formula, space group, case, functional, remark, result, measured
orthorhombic Mg2CuGa3, "Pmm2, #25", -, r2SCAN, -, E_form -0.13 eV per atom, -
Cu2FeI4, I-42m, -, HSE06, -, V/N 33.0 A^3/atom, -
Ga3Al2P2Sb3, R3m, on the lattice of Ga3Al2As2Sb3, DD-RSH-CAM, -, calculated bandgap 0.57 eV, -
tetragonal Sc4Hf2AlInC2, "I4/mmm, #139", -, HISS+SOC, -, calculated bandgap 0.00 eV, -
orthorhombic LaGaOSe2, "Pbcm, #57", -, HSE06, -, G_H 37.76 GPa; E_VRH 96.77 GPa; ω_max(Γ) of the simulation cell 677.2 cm-1; Poisson's ratio (Voigt–Reuss–Hill average) 0.281; longitudinal sound speed in the polycrystalline material 4.452 km s⁻¹; v_t (polycrystal) 2.455 km s⁻¹, -
cubic La7In, "Fm-3m, #225", "uniaxial strain ∥ [110]: +4.5%, transverse dimensions constant", PBEsol, doubtful, E_strained − E_unstrained 12.49 meV per atom, -
rhombohedral Ca2Ni3As, "R-3m, #166", using the Ca2Rh3As cell parameters, optB88-vdW, -, electronic density of states near the Fermi level (within about 0.2 eV) 0.635 states/eV per atom, -
orthorhombic Ba2CuS3, "Immm, #71", -, r2SCAN, -, crystal density 4.461 g/cm^3; avg. NN distance r_NN 2.588 Å; cell length a 4.361 Å; unit-cell edge length b 4.823 Å; cell length c 15.37 Å; average S-site bond length (first coordination sphere) 2.352 Å, -
orthorhombic TaW2CN2, "Amm2, #38", -, rMS-RPBEl, -, calculated bandgap 0.00 eV, -
V3SnN, Pm-3m, -, PET-MAD-S 1.6 (machine-learned potential), -, wavenumber of the lowest-lying optical phonon at the Brillouin zone centre (negative if imaginary) 150.8 cm-1, -
monoclinic MgRuGe2O6, "C2/m, #12", -, HSE03, -, V/N 11.0 A^3/atom, -
27R-silicon carbide, -, [1-100] axis strained uniaxially by +3%, r²SCAN0, -, calculated minimum vertical band gap 5.154 eV, "unstrained SiC (cubic, F-43m): smallest direct gap = 6.0 eV (300 K)"
CoSnCl5F, P1, at 0.5 GPa, HSE06, -, magnetization M 0.38 μ_B/atom, -
cubic BeZn3Se4, "P-43m, #215", -, PBEsol, -, mean phonon thermal conductivity κ_ph at a temperature of 300 K 16.51 W/(m K); average κ_L at 300 K (isotopically pure) 17.76 W/(m K), -
orthorhombic Ga5AlP4As2, "Pmm2, #25", -, r2SCAN, -, wavenumber of the lowest-lying optical phonon at the Brillouin zone centre (negative if imaginary) 66.40 cm-1; mean phonon thermal conductivity κ_ph at a temperature of 300 K 32.74 W/(m K); average κ_L at 300 K (isotopically pure) 33.34 W/(m K), -
trigonal ScAg2InO4, "P-3m1, #164", -, HSE06, -, calculated minimum vertical band gap 3.127 eV, -